First-principles data

* the gas-phase dissociative electron attachment e⁻ + ZnH(CF3) → ZnH + CF3⁻: r2SCAN-D4//ωB97X-D3(BJ) (remark: not checked against measurements) thermochemical threshold energy at 0 K 1.41 eV
* gas-phase Te(SH)⁺ production via e⁻ + Te(SH)$_2$ → Te(SH)⁺ + SH + 2e⁻: B2GP-PLYP-D3(BJ)//ωB97X-D3(BJ) (remark: not checked against measurements; a ground state's spin is unsure) thermochemical threshold energy at 0 K 10.60 eV